Simulation summary

Compound  Theory  d_min (film–substrate) [Å]  Interface dipole potential [eV]
P6/mmm FeSn(0001) on F-43m CdTe(111)B  r2SCAN+rVV10  2.55  -0.34